formula & symmetry & functional & result \\
\hline
Sb2 Yb1 Zn2 & P$\bar{3}$m1 & r2SCAN+rVV10 & absolute value of eQV_zz/h at the antimony nucleus 56.7 MHz; highest ν$_{NQR}$(Sb) 17.0 MHz \\
Ca1 Mg6 Sr2 & P6/mmm & r2SCAN & absolute value of eQV_zz/h at the calcium nucleus 0.903 MHz; highest ν$_{NQR}$(Ca) 0.193 MHz; V$_{zz}$(Mg) 1.43 ×10²¹ V/m²; η$_Q$(Mg) 0.10; absolute value of eQV_zz/h at the magnesium nucleus 6.89 MHz; highest ν$_{NQR}$(Mg) 2.06 MHz \\